Computed values

Cu2Ga2SO3 (Cm), on the lattice of Cu2In2SO3 by GW (G0W0@HSE06) => calculated lowest direct bandgap 2.095 eV
GaAl4N5 (No. 71), at p = 9 GPa by evGW0@r2SCAN => calculated lowest direct bandgap 5.615 eV
Sn5S2Se3 (No. 139), keeping the Pb5S2Se3 lattice by DFT-HSE06 => calculated lowest direct bandgap 0.255 eV
Zn2CdTeO6 (No. 146) by DD-PBE0 => calculated lowest direct bandgap 3.506 eV
NaSc2BiO6 (R3), at 8 GPa by DD-r2SCANH => calculated lowest direct bandgap 4.332 eV
KNa2VO4 (No. 121), at p = 7.5 GPa by DD-PBE0 => calculated lowest direct bandgap 7.561 eV
Ba2CuO2F (No. 166), (0001) biaxial strain, ε = +1% by DFT-r2SCAN => calculated lowest direct bandgap 2.489 eV
LiLuNiSn (F-43m) by HISS+SOC => calculated lowest direct bandgap 1.055 eV